[r2SCAN] RhSi (rhodium monosilicide) (Pnma, #62), Re interstitial (remark: not checked against measurements; it pushes an atom of Rh off its site): heat of solution of Re from bulk rhenium = 4.05 eV